Computed values

| Compound | Space group | Functional | VBM offset between the two spin channels [eV] | Opposite-spin conduction band edge above the CBM [eV] |
|---|---|---|---|---|
| CaMnSiO₄(OH) | No. 19 | r²SCAN+U | 1.88 | 1.46 |
| Mn₇SiO₁₂ | No. 142 | r²SCAN+U | 1.82 | 1.83 |
| K2AgPu3O12 | R-3m | r²SCAN+U | 0.08 | 0.10 |
| Mn₃O₂F₄ | No. 31 | r²SCAN+U | 1.71 | 2.75 |
| MnAl(HPO4)2(OH)·6H2O | P-1 | r²SCAN+U+rVV10 | 1.45 | 0.13 |
| CuFe₅(PO₄)₆ | No. 146 | r²SCAN+U | 0.02 | 0.90 |
| Cu₃FeCmTi₃O₁₂ | No. 148 | r²SCAN+U | 0.01 | 0.47 |
| Co3Mn5O16 | Cm | r²SCAN+U | 0.17 | 0.05 |
| Na₂CmF₆ | No. 147 | r2SCAN meta-GGA | 0.73 | 3.07 |
| C24H24O18Yb2 | P-1 | r²SCAN+rVV10 | 0.00 | 2.54 |
| SrScOsO6 | P312 | r2SCAN meta-GGA | 1.58 | 0.25 |
| Ho₅Re₂O₁₂ | No. 12 | r2SCAN meta-GGA | 0.30 | 0.19 |
| Gd(NO₃)₃·6H₂O | No. 2 | r²SCAN+rVV10 | 0.08 | 0.01 |
| Rb₂MoOF₅ | No. 107 | r²SCAN+U | 2.46 | 0.59 |
| Rb2UF6 | Cmcm | r²SCAN+U | 3.31 | 0.88 |
| Li3V(HPO4)(PO4)(OH) | C2/m | r²SCAN+U | 1.62 | 1.26 |
| LiTl2MnBr6 | P21/c | r²SCAN+U+rVV10 | 0.06 | 2.97 |
| Sr₅Cr₃F₁₉ | No. 1 | r²SCAN+U | 1.78 | 1.26 |
| Rb₃Ni₂PaO₆ | No. 12 | r²SCAN+U | 0.27 | 0.01 |
| CsGaNpBr₆ | No. 149 | r²SCAN+U | 0.11 | 0.82 |
| UP₂S₆ | No. 84 | r²SCAN+rVV10 | 0.92 | 0.92 |
| Fr2LiEuCl6 | Fm-3m | r²SCAN+rVV10 | 0.20 | 4.09 |
| K₃U₂ZrO₉ | No. 156 | r²SCAN+U | 1.07 | 0.03 |
| Sr₂AmSbO₆ | No. 14 | r2SCAN meta-GGA | 2.58 | 1.40 |
| Co₃OF₅ | No. 2 | r²SCAN+U | 0.11 | 2.18 |
| Rb₅Ti₂F₁₂ | No. 1 | r²SCAN+U | 4.47 | 0.00 |
| GdRuO₄ | No. 2 | r2SCAN meta-GGA | 0.08 | 0.02 |
| Bi₂NpO₆ | No. 58 | r²SCAN+U | 0.00 | 0.24 |
| Al₂AmS₄ | No. 66 | r2SCAN meta-GGA | 2.71 | 0.55 |
| TiTaO₄ | No. 7 | r²SCAN+U | 2.75 | 0.35 |
| CrF5 | C2/c | r²SCAN+U+rVV10 | 1.20 | 0.87 |
| Ba₄RhIr₂O₁₀ | No. 36 | r2SCAN meta-GGA | 0.06 | 0.37 |